Simulation summary

At the PET-MAD-S 1.6+D3(BJ) (machine-learned potential) level, monoclinic Sb4S3Se3 (Pm) shows a shear modulus (VRH average) of 14.07 GPa, a modulus of elasticity (Hill average) of 35.17 GPa and a ν_H of 0.250.
According to MACE-MPA-0 (machine-learned potential), monoclinic Fe5Co2Pt2Ni (P2/m) has a shear modulus (VRH average) of 69.21 GPa, a modulus of elasticity (Hill average) of 184.7 GPa, a ν_H of 0.334, a longitudinal wave velocity of the polycrystalline aggregate of 5.008 km/s, a transverse acoustic velocity v_T in polycrystalline form of 2.499 km/s and a Debye temperature Θ_D from the average sound velocity of 358.0 K.
At the DFT-LDA level, orthorhombic PbGeSe2 (Pmc21) shows a shear modulus (VRH average) of 22.32 GPa, a modulus of elasticity (Hill average) of 57.08 GPa and a ν_H of 0.278.
At the MACE-MPA-0 (machine-learned potential) level, tetragonal Mn2IrAu (P4/mmm) (remark: not the ground state) shows a shear modulus (VRH average) of 57.80 GPa, a modulus of elasticity (Hill average) of 152.5 GPa, an elastic stiffness coefficient c11 of 204.1 GPa, an elastic stiffness coefficient c12 of 76.00 GPa, an elastic stiffness coefficient c13 of 130.5 GPa and an elastic stiffness coefficient c33 of 197.7 GPa.
According to PET-OMat-S (machine-learned potential), Ti3CrMo2N6 (P-6) has a shear modulus (VRH average) of 125.4 GPa, a modulus of elasticity (Hill average) of 323.8 GPa, an elastic stiffness coefficient c11 of 408.9 GPa, an elastic stiffness coefficient c12 of 207.8 GPa, an elastic stiffness coefficient c13 of 131.3 GPa and an elastic stiffness coefficient c33 of 573.3 GPa.